Simulation summary

When MgZnS2 (P-4m2) is calculated with r2SCAN, the conduction-band effective mass is 0.25 m_0.
When CsK₂AuO₂ (Pnma, orthorhombic) is calculated with r2SCAN, the conduction-band effective mass is 1.30 m_0.
We ran r²SCAN+U on K₂WF₆ (C2/m, monoclinic) and found that its conduction-band effective mass is 13.00 m_0.
When BaPd₂F₆ (I4/mmm, tetragonal) is calculated with r2SCAN, the conduction-band effective mass is 1.80 m_0.
We ran r²SCAN+rVV10 on PtSeS (R-3m, rhombohedral) and found that its conduction-band effective mass is 0.33 m_0.
When RbLiHgF₆ (P312, trigonal) is calculated with r2SCAN, the conduction-band effective mass is 9.40 m_0.
When GaAtBr (P1, triclinic) is calculated with r²SCAN+rVV10, the conduction-band effective mass is 0.35 m_0.
We ran r2SCAN on boralsilite (Al₁₆Si₂B₆O₃₇) and found that its conduction-band effective mass is 0.57 m_0.